First-principles data

| crystal | space group | functional | remark | net magnetization [μB/atom] |
|---|---|---|---|---|
| HfCo3B2 | P6/mmm, no. 191 | GGA-PBE | - | 0.0 |
| Ba2SrNb2O8 | R-3m, no. 166 | r²SCAN | - | 0.0 |
| Sc5InAl2O12 | P1 | r²SCAN | - | 0.0 |
| Na2PdH3 | P4/mmm, no. 123 | HSE | - | 0.0 |
| RuRhGaGe2 | P-4c2, no. 116 | r²SCAN | - | 0.0 |
| FeOCl-type ZrNI | - | r2SCANh | - | 0.0 |
| LiGeN | R-3m, no. 166 | r2SCAN+rVV10 | - | 0.0 |
| NaAlV3O8 | Cm, no. 8 | r2SCAN+U | the magnetic order is undecided | 0.2 |
| Li5YbMgBi3 | I4mm, no. 107 | r²SCAN | the magnetic order is undecided | 0.0 |
| Cs2NaPbF6 | Fm-3m, no. 225 | r2SCAN+U | - | 0.0 |
| RbCr(CO3)2 | R-3, no. 148 | r²SCAN | the magnetic order is undecided | 0.3 |
| ordered TaW0.5Mo1.5P | C2, no. 5 | GGA-PBEsol | - | 0.0 |
| ordered Sr0.5Ca0.5H2 | P2_1/m, no. 11 | r²SCAN | - | 0.0 |
| PdPtI4 | P-1, no. 2 | r2SCAN+rVV10 | - | 0.0 |
| Sc4NiSi5 | Pmmn | r²SCAN | - | 0.0 |
| KPtTlH6 | F-43m | r²SCAN | - | 0.0 |